Crystal  Space group  System  Method  Volume [Å^3/atom]
BiSbTe₃  No. 160  uniaxial [112̄0] strain of -0.75%  PBE+D3(BJ)  32.4
K6ZnSe4  P63mc  +0.75% biaxial strain in the (0001) plane  r²SCAN  32.5